the lithium gallium antimonide LiGaSb4 [F222] was studied in r2SCAN+rVV10, where its D_calc equals 5.45 g/cm3 and its E_coh equals 2.80 eV per atom.
Within r2SCAN, InNbS2 [P-6m2] is found to have an electrical resistivity of a square nanowire 8 nm wide at 300 K (r2SCAN) of 83.1 uOhm cm.
Zn2Te3O8 [C2/c] (temperature: 900, bands: hse06, carriers: electrons, doping: 19) was studied in phonons at Γ and the response to a field (r2SCAN), where its relative permittivity εr (static, AMSET input) equals 17.0 and its effective polar optical phonon energy ħω_po equals 52 meV.
The (10-13) surface of AuBi2 [P-3m1] was studied in r2SCAN+rVV10, where its work function Φ equals 4.1 eV.
Within r2SCAN, Li2HfTiIr2GeSi [P-4m2] is found to have a volume of 14 Å3/atom.
As measured, MgMoO4 (C2/m) has a formation enthalpy of -335.5 kcal/mol (298 K). Within r2SCAN+U, the magnesium molybdenum oxide MgMoO4 [I4_132] is found to have a formation energy of -2.3 eV per atom.
YNiGa2 [Cmcm] (spin-orbit: if heavy) was studied in phonons alone in r2SCAN, at 300 K, where its r2SCAN electron-phonon resistivity at 300 K, SOC-corrected where applicable equals 22.87 uOhm cm and its electron MFP at 300 K (r²SCAN, incl. SOC correction if any) equals 8.4 nm.
the samarium yttrium nitride Sm5YN4 [P2/c] was studied in r2SCAN, where its formation energy equals -1.4 eV per atom.
the Y-Pd-Au compound Y3Pd7Au2 [I4/mmm] was studied in r2SCAN, where its bulk elastic modulus equals 135 GPa.
the mercury cadmium zinc selenide Hg2CdZnSe4 [I-42m] (temperature: 300) was studied in Boltzmann equation in r2SCAN+rVV10, where its κl,avg (300 K, phonon BTE, r2SCAN) equals 0.70 W/m-K, its minimum over directions of the lattice thermal conductivity κl at 300 K from r2SCAN Boltzmann transport equals 0.48 W/m-K, its κph anisotropy ratio (max/min, 300 K, r2SCAN-BTE) equals 1.68, its mean relative phonon linewidth at 300 K (dispersion-corrected r2SCAN) equals 5.6 % and its proportion of κL due to wave-like phonon tunnelling at 300 K (Boltzmann equation, r2SCAN) equals 16.04 %.
Within r2SCAN+D4, GeSi2As [P-3m1] is found to have a net magnetic moment μ of 0.0 μB per atom.
the calcium rhenium boride CaRe4B4 [P4_2/n] (element: H) was studied in r2SCAN, where its mean hydrogen binding energy at interstitial sites equals -0.01 eV, its volume expansion upon H insertion equals 2.6 % and its inserted H per f.u. equals 2.
PaMnCSb [P4/nmm] (temperature: 300) was studied in HSE06, where its proportion of heat-carrying phonon scattering due to 4-phonon interactions at 300 K (Peierls-Boltzmann equation, HSE06 hybrid functional) equals 7.0 % and its phonon mean free path at 50% cumulative lattice thermal conductivity at 300 K (BTE, HSE06) equals 18.8 nm.
The (100) facet of nickel platinum sulfide NiPtS2 [Pmmm] (nonmagnetic calculation) was studied in r2SCAN, where its specific surface energy equals 0.9 J m⁻².
Within a fit to the RPA's screening (on r2SCAN's bands), the strontium lead telluride SrPb4Te5 [Immm] is found to have a screening wavenumber of 1.13 Å⁻¹.
the gadolinium molybdenum oxide GdMoO4 [C2/c] was studied in r2SCAN+U, where its theoretical minimum direct band gap equals 1.08 eV.
lithium-intercalated graphite (LiC6) was studied in r2SCAN+rVV10, Reuss's bound at 300 K, where its BR (300 K, r2SCAN) equals 61.9 GPa.
CsIO3 [I4cm] (temperature: 300) was studied in r2SCAN, where its lattice thermal conductivity along the c axis at 300 K (BTE, r2SCAN) equals 0.83 W/m-K.
Within Boltzmann equation in r2SCAN, the vanadium oxide VO [P6_3/mmc] (temperature: 300) (remark: without scattering by spins) is found to have an average lattice thermal conductivity at 300 K (r2SCAN) of 61.8 W/m-K, a minimum over directions of the lattice thermal conductivity κl at 300 K from r2SCAN Boltzmann transport of 61.28 W/m-K and a κph anisotropy ratio (max/min, 300 K, r2SCAN-BTE) of 1.03.
Within r2SCAN, Rb4TeO5 [P-1] is found to have a bulk elastic modulus of 41 GPa.
The (010) facet of HBO2 [Cc] was studied in r2SCAN, where its E_vac − E_VBM equals 7.7 eV.
the Er-Zr-Hg compound ErZr3Hg4 [Im-3m] was studied in r2SCAN, where its volume equals 22 Å3/atom.
KNaSnSi3As6 [P-1] was studied in HSE06, where its theoretical minimum direct band gap equals 1.39 eV.
Al2RhTa3O6F12 [P-3] was studied in r2SCAN+rVV10, where its volume equals 12 Å3/atom.